{"compound": "melt-quenched amorphous In21.4Sn9.9Zn8.3O60.3", "method": "r2SCAN+rVV10", "remark": "a learned potential made the glass", "phonon heat capacity Cv(100 K) in the harmonic approximation [J/g·K]": 0.171, "phonon heat capacity Cv(150 K) in the harmonic approximation [J/g·K]": 0.249, "phonon heat capacity Cv(200 K) in the harmonic approximation [J/g·K]": 0.308, "phonon heat capacity Cv(250 K) in the harmonic approximation [J/g·K]": 0.350, "phonon heat capacity Cv(300 K) in the harmonic approximation [J/g·K]": 0.381, "phonon heat capacity Cv(400 K) in the harmonic approximation [J/g·K]": 0.419}
{"compound": "melt-quenched amorphous Sn16.7Zn11.4Si5.3In4.5O62.1", "method": "r2SCAN+rVV10", "remark": "a learned potential made the glass", "phonon heat capacity Cv(500 K) in the harmonic approximation [J/g·K]": 0.503, "phonon heat capacity Cv(600 K) in the harmonic approximation [J/g·K]": 0.521}
{"compound": "an amorphous solid of 62.5% Al2O3, 37.5% P2O5 by moles", "method": "r2SCAN+rVV10", "remark": "a learned potential made the glass", "phonon heat capacity Cv(100 K) in the harmonic approximation [J/g·K]": 0.255, "phonon heat capacity Cv(150 K) in the harmonic approximation [J/g·K]": 0.411, "phonon heat capacity Cv(200 K) in the harmonic approximation [J/g·K]": 0.545, "phonon heat capacity Cv(250 K) in the harmonic approximation [J/g·K]": 0.657, "phonon heat capacity Cv(300 K) in the harmonic approximation [J/g·K]": 0.749, "phonon heat capacity Cv(400 K) in the harmonic approximation [J/g·K]": 0.885}
{"compound": "melt-quenched amorphous Si–Y–B–O–N (22.3 at.% Si, 16.3 at.% Y, 2 at.% B, 33.8 at.% O and 25.5 at.% N)", "method": "r2SCAN+rVV10", "remark": "a learned potential made the glass", "phonon heat capacity Cv(100 K) in the harmonic approximation [J/g·K]": 0.200, "phonon heat capacity Cv(150 K) in the harmonic approximation [J/g·K]": 0.312, "phonon heat capacity Cv(200 K) in the harmonic approximation [J/g·K]": 0.405, "phonon heat capacity Cv(250 K) in the harmonic approximation [J/g·K]": 0.481, "phonon heat capacity Cv(300 K) in the harmonic approximation [J/g·K]": 0.542, "phonon heat capacity Cv(400 K) in the harmonic approximation [J/g·K]": 0.630}
{"compound": "amorphous Zr62Si38", "method": "r2SCAN meta-GGA", "remark": "a learned potential made the glass", "phonon heat capacity Cv(500 K) in the harmonic approximation [J/g·K]": 0.358, "phonon heat capacity Cv(600 K) in the harmonic approximation [J/g·K]": 0.362}
{"compound": "melt-quenched amorphous Zr–Al–Hf–La–O–N (24.7 at.% Zr, 6.6 at.% Al, 5.4 at.% Hf, 1.9 at.% La, 38 at.% O and 23.3 at.% N)", "method": "r2SCAN+rVV10", "remark": "a learned potential made the glass", "phonon heat capacity Cv(500 K) in the harmonic approximation [J/g·K]": 0.481, "phonon heat capacity Cv(600 K) in the harmonic approximation [J/g·K]": 0.498}
{"compound": "melt-quenched amorphous Al–Si–O–N (23.6 at.% Al, 18.5 at.% Si, 29 at.% O and 29 at.% N)", "method": "r2SCAN+rVV10", "remark": "a learned potential made the glass", "phonon heat capacity Cv(500 K) in the harmonic approximation [J/g·K]": 0.987, "phonon heat capacity Cv(600 K) in the harmonic approximation [J/g·K]": 1.05}
{"compound": "melt-quenched amorphous Si–B–Al–O–N (21.5 at.% Si, 12.4 at.% B, 3.8 at.% Al, 52.3 at.% O and 10 at.% N)", "method": "r2SCAN+rVV10", "remark": "a learned potential made the glass; the cells have voids", "phonon heat capacity Cv(100 K) in the harmonic approximation [J/g·K]": 0.263, "phonon heat capacity Cv(150 K) in the harmonic approximation [J/g·K]": 0.417, "phonon heat capacity Cv(200 K) in the harmonic approximation [J/g·K]": 0.552, "phonon heat capacity Cv(250 K) in the harmonic approximation [J/g·K]": 0.670, "phonon heat capacity Cv(300 K) in the harmonic approximation [J/g·K]": 0.770, "phonon heat capacity Cv(400 K) in the harmonic approximation [J/g·K]": 0.928}
{"compound": "melt-quenched amorphous Hf22.2Nb9.5O68.3", "method": "r2SCAN+rVV10", "remark": "a learned potential made the glass", "phonon heat capacity Cv(100 K) in the harmonic approximation [J/g·K]": 0.130, "phonon heat capacity Cv(150 K) in the harmonic approximation [J/g·K]": 0.196, "phonon heat capacity Cv(200 K) in the harmonic approximation [J/g·K]": 0.247, "phonon heat capacity Cv(250 K) in the harmonic approximation [J/g·K]": 0.286, "phonon heat capacity Cv(300 K) in the harmonic approximation [J/g·K]": 0.315, "phonon heat capacity Cv(400 K) in the harmonic approximation [J/g·K]": 0.352}
{"compound": "melt-quenched amorphous C:H (88 at.% C and 12 at.% H, density 3.036 g/cm³)", "method": "r2SCAN+rVV10", "remark": "a learned potential made the glass; the glass is under strong stress", "phonon heat capacity Cv(100 K) in the harmonic approximation [J/g·K]": 0.0460, "phonon heat capacity Cv(150 K) in the harmonic approximation [J/g·K]": 0.144, "phonon heat capacity Cv(200 K) in the harmonic approximation [J/g·K]": 0.287, "phonon heat capacity Cv(250 K) in the harmonic approximation [J/g·K]": 0.457, "phonon heat capacity Cv(300 K) in the harmonic approximation [J/g·K]": 0.635, "phonon heat capacity Cv(400 K) in the harmonic approximation [J/g·K]": 0.972}
{"compound": "amorphous Y83Si17 oxide", "method": "r2SCAN+rVV10", "remark": "a learned potential made the glass", "phonon heat capacity Cv(500 K) in the harmonic approximation [J/g·K]": 0.554, "phonon heat capacity Cv(600 K) in the harmonic approximation [J/g·K]": 0.572}
{"compound": "amorphous Si86Y14 oxynitride with 72% N", "method": "r2SCAN+rVV10", "remark": "a learned potential made the glass", "phonon heat capacity Cv(500 K) in the harmonic approximation [J/g·K]": 0.829, "phonon heat capacity Cv(600 K) in the harmonic approximation [J/g·K]": 0.885}
{"compound": "a-FeCoHfB (atomic ratio Fe:Co:Hf:B = 46:13:10:31)", "method": "r2SCAN meta-GGA", "remark": "a learned potential made the glass", "phonon heat capacity Cv(500 K) in the harmonic approximation [J/g·K]": 0.423, "phonon heat capacity Cv(600 K) in the harmonic approximation [J/g·K]": 0.433}
{"compound": "melt-quenched amorphous PSeS (atomic ratio P:Se:S = 5:51:44)", "method": "r2SCAN+rVV10", "remark": "a learned potential made the glass", "phonon heat capacity Cv(100 K) in the harmonic approximation [J/g·K]": 0.274, "phonon heat capacity Cv(150 K) in the harmonic approximation [J/g·K]": 0.334, "phonon heat capacity Cv(200 K) in the harmonic approximation [J/g·K]": 0.370, "phonon heat capacity Cv(250 K) in the harmonic approximation [J/g·K]": 0.392, "phonon heat capacity Cv(300 K) in the harmonic approximation [J/g·K]": 0.406, "phonon heat capacity Cv(400 K) in the harmonic approximation [J/g·K]": 0.422}
{"compound": "melt-quenched amorphous In14.9Sn14.1Zn10.2O60.8", "method": "r2SCAN+rVV10", "remark": "a learned potential made the glass", "phonon heat capacity Cv(100 K) in the harmonic approximation [J/g·K]": 0.174, "phonon heat capacity Cv(150 K) in the harmonic approximation [J/g·K]": 0.252, "phonon heat capacity Cv(200 K) in the harmonic approximation [J/g·K]": 0.312, "phonon heat capacity Cv(250 K) in the harmonic approximation [J/g·K]": 0.356, "phonon heat capacity Cv(300 K) in the harmonic approximation [J/g·K]": 0.388, "phonon heat capacity Cv(400 K) in the harmonic approximation [J/g·K]": 0.427}
{"compound": "melt-quenched amorphous Hf–La–O–N (34.8 at.% Hf, 2.6 at.% La, 40.7 at.% O and 21.9 at.% N)", "method": "r2SCAN+rVV10", "remark": "a learned potential made the glass", "phonon heat capacity Cv(500 K) in the harmonic approximation [J/g·K]": 0.296, "phonon heat capacity Cv(600 K) in the harmonic approximation [J/g·K]": 0.306}
{"compound": "melt-quenched amorphous SnAsSe (atomic ratio Sn:As:Se = 7:25:68)", "method": "r2SCAN+rVV10", "remark": "a learned potential made the glass", "phonon heat capacity Cv(100 K) in the harmonic approximation [J/g·K]": 0.220, "phonon heat capacity Cv(150 K) in the harmonic approximation [J/g·K]": 0.259, "phonon heat capacity Cv(200 K) in the harmonic approximation [J/g·K]": 0.278, "phonon heat capacity Cv(250 K) in the harmonic approximation [J/g·K]": 0.288, "phonon heat capacity Cv(300 K) in the harmonic approximation [J/g·K]": 0.294, "phonon heat capacity Cv(400 K) in the harmonic approximation [J/g·K]": 0.301}
{"compound": "melt-quenched amorphous Ta22.6La5.8Si2.1O69.5", "method": "r2SCAN+rVV10", "remark": "a learned potential made the glass", "phonon heat capacity Cv(500 K) in the harmonic approximation [J/g·K]": 0.362, "phonon heat capacity Cv(600 K) in the harmonic approximation [J/g·K]": 0.375}
{"compound": "a-CoHfSi (atomic ratio Co:Hf:Si = 70:15:15)", "method": "r2SCAN meta-GGA", "remark": "a learned potential made the glass", "phonon heat capacity Cv(100 K) in the harmonic approximation [J/g·K]": 0.189, "phonon heat capacity Cv(150 K) in the harmonic approximation [J/g·K]": 0.252, "phonon heat capacity Cv(200 K) in the harmonic approximation [J/g·K]": 0.285, "phonon heat capacity Cv(250 K) in the harmonic approximation [J/g·K]": 0.304, "phonon heat capacity Cv(300 K) in the harmonic approximation [J/g·K]": 0.316, "phonon heat capacity Cv(400 K) in the harmonic approximation [J/g·K]": 0.328}
{"compound": "amorphous Ta77La23 oxide", "method": "r2SCAN+rVV10", "remark": "a learned potential made the glass", "phonon heat capacity Cv(500 K) in the harmonic approximation [J/g·K]": 0.348, "phonon heat capacity Cv(600 K) in the harmonic approximation [J/g·K]": 0.360}
{"compound": "amorphous Sn39In22Zn22Al17 oxide", "method": "r2SCAN+rVV10", "remark": "a learned potential made the glass", "phonon heat capacity Cv(500 K) in the harmonic approximation [J/g·K]": 0.495, "phonon heat capacity Cv(600 K) in the harmonic approximation [J/g·K]": 0.512}
{"compound": "melt-quenched amorphous GeTeSeS (atomic ratio Ge:Te:Se:S = 13:8:53:26)", "method": "r2SCAN+rVV10", "remark": "a learned potential made the glass", "phonon heat capacity Cv(100 K) in the harmonic approximation [J/g·K]": 0.232, "phonon heat capacity Cv(150 K) in the harmonic approximation [J/g·K]": 0.281, "phonon heat capacity Cv(200 K) in the harmonic approximation [J/g·K]": 0.307, "phonon heat capacity Cv(250 K) in the harmonic approximation [J/g·K]": 0.323, "phonon heat capacity Cv(300 K) in the harmonic approximation [J/g·K]": 0.332, "phonon heat capacity Cv(400 K) in the harmonic approximation [J/g·K]": 0.342}
{"compound": "melt-quenched amorphous SiN1.222 (density 2.443 g/cm³)", "method": "r2SCAN+rVV10", "remark": "a learned potential made the glass", "phonon heat capacity Cv(500 K) in the harmonic approximation [J/g·K]": 0.969, "phonon heat capacity Cv(600 K) in the harmonic approximation [J/g·K]": 1.03}
{"compound": "melt-quenched amorphous InSe (atomic ratio In:Se = 17:83)", "method": "r2SCAN+rVV10", "remark": "a learned potential made the glass", "phonon heat capacity Cv(100 K) in the harmonic approximation [J/g·K]": 0.217, "phonon heat capacity Cv(150 K) in the harmonic approximation [J/g·K]": 0.252, "phonon heat capacity Cv(200 K) in the harmonic approximation [J/g·K]": 0.268, "phonon heat capacity Cv(250 K) in the harmonic approximation [J/g·K]": 0.277, "phonon heat capacity Cv(300 K) in the harmonic approximation [J/g·K]": 0.281, "phonon heat capacity Cv(400 K) in the harmonic approximation [J/g·K]": 0.286}